First-principles data

compound; symmetry; case; method; remark; result
hexagonal lanthanum sesquioxide; -; C dopant on a La site, spin state with total moment 0 μB for defect charge -1 and 1 μB for defect charge -2, metastable form of the defect at charge -1; HSE06; "it has rearranged away from the named sites; one charge is never the lowest (negative U); the same atoms are lower as another defect"; "total mass-weighted distortion ΔQ (-1/-2) 3.29 amu^½ Å; largest atomic displacement between the -1 and -2 charge states 0.28 Å"
otherwise H-covered 3C-SiC(001)-2×1; -; reaction SiH2(g) + CH3* → CH2(SiH3)* (insertion in a surface bond) at a surface Si atom, neighbouring Si atom carrying H, lateral cell area 1.52 nm²; rev-vdW-DF2//r²SCAN+rVV10; "not checked against measurements; a structure isn't fully relaxed"; "adsorption energy prior to reaction, negative for binding -0.35 eV; E_rxn (product vs. separated reactants) -2.50 eV"
RuCl₂(CO)₃* + Al* → AlCl* + RuCl(CO)₃* on RuAl(110) (mixed Al/Ru termination); -; -; rev-vdW-DF2; this method puts whole depositions too far uphill; reaction energy for separately adsorbed reactants and products -1.09 eV
initially bare Mo(110), then modified (added H: 10.7 per nm²); -; recoil ejection of Mo from the surface, kick along the outward normal to the Mo atom, which has 10 Mo-Mo and 3 Mo-H bonds to the surface and lies 1.06 Å below the highest atom, 0.84 nm² cell at 0 K, one trajectory after a recoil of 8.651 eV; r²SCAN molecular dynamics; -; "local magnetic moment in the atomic spheres of the Mo at 13.95 fs 0.00 Bohr magnetons; local magnetic moment in the atomic spheres of the Mo at 27.15 fs 2.09 Bohr magnetons; local magnetic moment in the atomic spheres of the Mo at 42.55 fs 2.74 Bohr magnetons; local magnetic moment in the atomic spheres of the Mo at 57.95 fs 3.44 Bohr magnetons; local magnetic moment in the atomic spheres of the Mo at 77.75 fs 3.92 Bohr magnetons; local magnetic moment in the atomic spheres of the Mo at 104.15 fs 4.28 Bohr magnetons"
MgZnO2 (Pmc21) with Nb on 6.25% of the Zn sites (1.3×10²¹ cm⁻³); -; ordered alloy, periodic array of neutral dopants, at the undoped r2SCAN lattice, no spin-orbit coupling; r2SCAN; the same calculation in HSE06 missed its lab check; "absorption-edge blueshift of the pristine host in the rigid-band approximation (RBA) at equivalent electron doping 1.109 eV; optical effective mass of the undoped host in the rigid-band approximation at the same electron concentration 0.506 m_e; unscreened intraband plasma energy ħω_p of the dopant-free host with the Fermi level rigidly shifted to the same electron density 1.90 eV"
amorphous HfO2 on amorphous In2O3; -; "O atom (bonded to 1 H at 0.96 Å and 2 In at 2.17 to 2.27 Å; bonded to the added H; 2.7 Å into the amorphous In2O3 from the interface) at an In vacancy with added 3 H (charge +6; 3.0 Å into the amorphous In2O3 from the interface) in a stack"; HSE06 ΔSCF; "atoms' shifts narrowly missed their lab check; one small model of the interface; includes a wider rearrangement of the stack; an unsure alignment"; O 1s core-level shift (CLS) referenced to the same atom in the defect-free cell 2.60 eV
Al₀.₂₅Ga₀.₇₅N(0001) with an overlayer of Al₂O₃; -; "N atom (bonded to 3 Ga at 1.86 to 1.88 Å; 0.0 Å from the defect's centre; 1.0 Å into the Al0.25Ga0.75N from the interface at the N face (000-1) of Al0.25Ga0.75N) at an N dangling bond (backed by three Ga) (charge -1; 1.0 Å into the Al0.25Ga0.75N from the interface at the N face (000-1) of Al0.25Ga0.75N) in a stack"; PBEsol ΔSCF on HSE06 geometries; "atoms' shifts narrowly missed their lab check; one small model of the interface; the glass has partly ordered"; "N 1s binding energy minus its average over interior sites of the Al₀.₂₅Ga₀.₇₅N without the defect -1.46 eV; initial-state contribution to the N 1s core-level shift relative to the mean line position inside defect-free Al₀.₂₅Ga₀.₇₅N -1.37 eV; contribution of final-state effects to the nitrogen 1s XPS peak shift from the mean position inside the Al₀.₂₅Ga₀.₇₅N without the defect -0.09 eV"
SiC (polytype 3C, space group F-43m, dopant Cd, C-site dopant occupancy 3.12%, concentration 1.5×10²¹ cm⁻³); -; neutral dopants arranged periodically, fixed undoped r2SCAN cell, without spin-orbit interaction; HSE06 on r²SCAN geometries; "not checked against measurements; a negative gap means that bands overlap"; calculated gap between occupied and unoccupied bands of the doped supercell at the sampled k-points -0.319 eV
oxygen vacancy in amorphous indium–tin oxide (In:Sn atomic ratio 5:1); -; averaged across sites; r2SCAN; "a learned potential made the glass; not checked against measurements; the RPA puts such levels lower in energy; some of its traps are shallow in r2SCAN, and may ionise in a larger cell; leaves out sites that trap nothing; at some sites another trap is over 1 eV lower"; "transition level (0/+2) below Ec -0.87 eV; energy of the conduction band minimum relative to the (+2/0) transition level, after any downhill hop at each charge -1.12 eV; +2/0 charge transition level below the conduction-band edge, without any site change between charge states -0.74 eV"
amorphous InGaZnO_x (In/Ga/Zn molar ratio 1/4/1); -; "Ga atom (bonded to 5 O; 3.60 Å from the defect) at an O vacancy (charge +2; the missing O was bonded to 1 In and 3 Ga; nearest metals Ga at 2.1 Å, Ga at 2.2 Å, Ga at 2.3 Å, In at 2.5 Å and Ga at 3.1 Å)"; HSE06 on r²SCAN geometries; "such values missed their lab check; a learned potential made the glass; includes a lasting rearrangement of the glass"; ⁷¹Ga quadrupolar coupling constant C_Q 19.6 MHz
SiH₂Cl₂(ads) → SiH₂Cl(ads) + Cl(ads) on TaSi₂(101̄2) (Si termination, F precoverage 15.7 nm⁻²); -; lateral cell area: 1.53 nm²; r²SCAN+rVV10//rev-vdW-DF2; "the same calculation in rev-vdW-DF2 missed its lab check on clean surfaces' barriers; the layer has a lower arrangement that the search missed; the surface itself rearranges; counts from the reactant's rearranged layer; the top may be too high, as its layer is in a higher form than the reactant's; the search may have missed a lower arrangement of the layer; may include a further rebuilding of the surface; it binds differently on the clean surface"; ETS(covered) − ETS(clean), both relative to the gas phase 3.50 eV
vitreous HfSiO₄; -; reaction Si-O + HCl → Si-Cl + H-O of one molecule with one Si-O bond, at a representative 1.65 Å Si–O bond, with the attacked Si coordinated by 4 O, and the leaving O by 1 Si and 2 Hf at 95° and 127° to that bond; r²SCAN+rVV10; "a learned potential made the glass; other bonds change too; the molecule splits at another bond first"; reaction-energy zero-point correction ΔZPE (free gas and pristine glass as reference) 0.16 eV
a-In-Ga-O (cation ratio In:Ga = 1:5); -; "Ga atom (with a share of the trapped electrons; neighbours O at 1.87, 1.88 and 1.93 Å; nearest metal Ga at 2.41 Å; 3.5 Å from the defect) at interstitial H (charge -1; as a hydroxyl; nearest metals Ga at 2.3 Å, Ga at 2.5 Å, Ga at 2.6 Å, Ga at 2.7 Å and Ga at 2.9 Å)"; r2SCAN; "not checked against measurements; a learned potential made the glass; metals trap two of the electrons, and in HSE06 such forms are almost never as stable as charge +1; includes a lasting rearrangement of the glass; without the cell's charged background, about 0.2 eV higher per unit of positive charge; with the core hole its sign may differ"; "initial-state gallium 1s core-electron binding energy minus its mean value in the film without defects -0.39 eV; initial-state gallium 1s core-electron binding energy minus that of the same atom without the defect 0.09 eV"
aluminium arsenide (AlAs); -; Cr dopant on an Al site, net magnetization 3 μB (q = 0), 4 μB (q = -1); DD-r²SCAN; such values missed their lab check; "vertical emission energy for radiative electron capture at charge state 0 0.99 eV; vertical photoionisation energy for electron release from charge state -1 1.37 eV; Eem^vert (h⁺ capture, initial q = -1) 0.98 eV; vertical photoionisation energy for hole release from charge state 0 1.36 eV"
H_Pd defect 1.9 Å below the Pd(100) surface; -; H off-centre in the vacancy, vacancy formation energy included; rev-vdW-DF2; this method missed its lab check on pure metals; "E_f(H_Pd) with μ_H = ½ E(H₂, g) and μ_Pd from bulk Pd 0.62 eV; segregation energy ΔE_seg referenced to a like site 3.9 Å beneath the surface (negative values favour this site) -0.36 eV"
Zn-site-doped ZnTe (F-43m) with 2.8×10²⁰ Na atoms per cm³ (1.56% of that sublattice); -; ordered array of charge-neutral dopants, undoped lattice constants from r2SCAN+rVV10; r2SCAN; not checked against measurements; change in the Fermi level's distance below the VBM on including SOC (rigid bands of the undoped host holding as many holes) 0.095 eV
one Cd atom on free-standing monolayer 1H-WSe2 with a vacancy of one W and three of its Se neighbours (cut from the upper face); -; where it lands from above; r²SCAN+rVV10; -; "QB(Cd) 0.41 e; μ_Cd (Hirshfeld) 0.00 Bohr magnetons; total magnetization 0.0 Bohr magnetons; minimum Cd–Se distance 2.59 Å; minimum Cd–W distance 2.88 Å"
a Si dangling bond (backed by three C) with N in place of the Si near the interface of SiO2 on the polar faces of 4H-SiC (model 3); -; 0.7 Å into the 4H-SiC from interface 1, the Si face, (0001), of 4H-SiC against SiO2; r2SCAN; "one site in one model; shallow levels aren't counted"; "equilibrium charge state for EF = E_VBM of 4H-SiC 1 e; lowest-formation-energy charge state at the 4H-SiC conduction band minimum 0.00 e"
gas-phase protolysis Pt(MeCp)(CH3)3 + CH3C(O)OH → Pt(CH3C(O)O)(MeCp)(CH3)2 + CH4; -; -; PW6B95-D3(BJ)//ωB97X-D3(BJ); the same calculation in ωB97M-V missed its lab check on transition metals' reaction enthalpies; enthalpy of reaction at 298 K -26.8 kJ/mol
a-In-Zn-O (cation ratio In:Zn = 1:3); -; "In atom (bonded to 5 O; 2.69 Å from the defect) (the higher in coupling of 2 such) at interstitial H (charge +1; as a hydroxyl; nearest metals Zn at 2.4 Å, Zn at 2.5 Å, In at 2.6 Å, In at 2.7 Å and In at 2.7 Å)"; HSE06 on r²SCAN geometries; "such values missed their lab check, which had only other elements; a learned potential made the glass"; QCC C_Q for In-115 194 MHz
AlN (P63mc) with Se on 6.25% of the N sites (3.0×10²¹ cm⁻³); -; periodic array of neutral dopants, at the undoped r2SCAN lattice, no spin-orbit coupling; r2SCAN; "not checked against measurements; the structure may be peculiar to so small a cell"; "calculated centroid of the minority-spin Se p-derived in-gap level, measured from the valence band maximum 0.070 eV; calculated bottom of the Se p in-gap level in the minority-spin channel, referenced to the valence band maximum -0.49 eV; calculated top of the minority-spin Se p impurity band in the band gap, measured from the valence band maximum 0.55 eV; filling of the minority-spin Se p level in the gap 100 %; on-site Se contribution to the minority-channel Se p state in the forbidden gap 33 %"
hydroxyl-covered wurtzite-type ZnO(0001) bearing 5.6 bridge-bonded OH groups per square nanometer; -; "surface O atom (bonded to H and 2 Zn; donating an H bond to O; 0.1 Å above the adsorbate-free surface's top heavy atom) beside the adsorbed product of the step O-In(NMe2)2* + H2O → O-In(NMe2)(OH)* + HNMe2 (earlier: In(NMe2)3 monomer binds at O-H and loses NMe2 as HNMe2), areal coverage of 0.92 per square nanometer"; r²SCAN ΔSCF on r²SCAN+rVV10 geometries; "its lab check passed, but had no case like this; the slab has an unscreened polarization field; the slab's own field lowers the top's lines by roughly 0.2 eV against the substrate's; the product may have lower forms"; "O 1s BE (vs. E_vac of the adsorbate-free surface, one-point calibration to experiment) 533.42 eV; O 1s CLS relative to the substrate component 0.14 eV; initial-state term of ΔEB(O 1s) relative to the substrate line -0.58 eV"
clean Ir(111); -; ordered monolayer of the amine C6H7N (R-NH2 → RNH2*, R = phenyl), 4.49 × 10¹⁴ molecules/cm², 2 per cell; rev-vdW-DF2; "not checked against measurements; a thicker slab probably binds a little more strongly; not every molecule is bonded to the surface"; "reaction energy per molecule relative to the uncoated surface and gas-phase molecules (negative = favorable) -1.15 eV; energy change per unit area on reaction of the gas with the uncoated surface (negative if energy is released) -5.2 eV/nm²"
a-In-Zn-O (cation ratio In:Zn = 1:5); -; O atom (bonded to 1 In and 3 Zn at 1.93 to 2.18 Å), defect-free, melt-quenched sample 3; LAK on r²SCAN geometries; "such values missed their lab check; a learned potential made the glass"; ¹⁷O quadrupolar coupling constant C_Q -4.46 MHz
α-cristobalite SiO₂(101) with 4.9 single Si-OH groups per nm²; -; "reaction O-Mn(EtCp)* + NH3 → O-Mn(NH2)* + EtCpH (co-reactant's ligand exchange; following O-H* + Mn(EtCp)2 → O-Mn(EtCp)* + EtCpH; the grafted Mn is bonded to one O and one OH of the surface), lateral cell area of 1.63 nm²"; RPBE//r²SCAN+rVV10; "r2SCAN+rVV10 missed its lab check on barriers; a lower path may exist; other bonds change too"; reverse activation energy from the adsorbed products 1.39 eV
tantalum(IV) carbide (TaC); Fm3̄m; isolated 1.16 nm thick (111) slab, 9 atomic planes thick, tantalum outermost on each side; r2SCAN; -; "relaxed interlayer distance between layers 1 and 2 from the top 1.105 Å; relaxed interlayer distance between layers 2 and 3 from the top 1.325 Å; relaxed interlayer distance between layers 3 and 4 from the top 1.318 Å"
hydroxylated monoclinic HfO2(-111), with 2.3 terminal OH and 2.3 bridging OH per nm²; -; "reaction O-H* + O-AlMe2* → (O)2AlMe* + CH4 (later ligand exchange; following O-H* + AlMe3 → O-AlMe2* + CH4; the grafted Al is bonded to one O and one OH of the surface), 1.31 nm² cell"; HSE06-D3(BJ)//r²SCAN+rVV10; r2SCAN+rVV10 missed its lab check on barriers; "barrier height ΔE‡ 1.36 eV; reverse activation energy relative to the adsorbed products 1.25 eV"
zinc-blende InP; F-43m; interstitial In, net spin 0 μB at charge +3 and 1 μB at charge +2; HSE06; such energies were too low in their lab check; "vertical emission energy for radiative electron capture at charge state +3 0.56 eV; vertical photoionisation energy for electron release from charge state +2 0.92 eV; Eem^vert (h⁺ capture, initial q = +2) 0.43 eV; vertical photoionisation energy for hole release from charge state +3 0.79 eV"
HfO₂ in the polar orthorhombic (Pca2₁) phase with anion-site N (3.12%) and compensating vacancies on 1.56% of the O sites; -; lattice-matched to the (001) plane of the polar phase at 0% biaxial strain, in its own lowest-energy orientation, Hf₃₂O₆₁N₂ supercell; HSE06 on r²SCAN+rVV10 geometries; not checked against measurements; "highest occupied level relative to that of the polar Pca2_1 film, aligned at the anions 0.00 eV; CBM relative to the polar Pca21 film's CBM, anion-aligned 0.00 eV"
clean W(110); -; "C atom (in C8H10O2Ru; bonded to 2 H, C and Ru; one of 2 alike) of the adsorbed product of the step Ru(dmbd)(CO)3 → Ru(dmbd)(CO)2* + CO* (dmbd = 2,3-dimethylbutadiene), areal coverage of 0.88 per square nanometer"; PBEsol ΔSCF on r²SCAN+rVV10 geometries; "not checked against measurements; the product may have lower forms; a charge-transfer final state, so the main line may lie higher"; core-level C 1s binding-energy shift (relative to C bonded to 2 H, C and Ru in gaseous Ru(dmbd)(CO)3, after adding the adsorbate-free surface's work function) -1.22 eV
gas-phase reaction [IrCl(CO)2]2 → 2 IrCl(CO)2; -; -; PBE0-D3(BJ); not checked against measurements; "enthalpy of dissociation at 298 K 229.6 kJ/mol; entropy change of the reaction at 298 K and 1 bar 197 J/(mol K)"
amorphous InGaZnO_x (In/Ga/Zn molar ratio 5/1/3); -; "O atom (bonded to 3 In and 1 Zn; 3.84 Å from the defect) at interstitial H (charge +1; as a hydroxyl; nearest metals Zn at 2.4 Å, Zn at 2.5 Å, Zn at 2.5 Å, In at 2.6 Å and In at 2.7 Å)"; HSE06 on r²SCAN geometries; "such values missed their lab check; a learned potential made the glass; the structure isn't a minimum in HSE06; includes a lasting rearrangement of the glass"; ¹⁷O quadrupolar coupling constant C_Q -2.86 MHz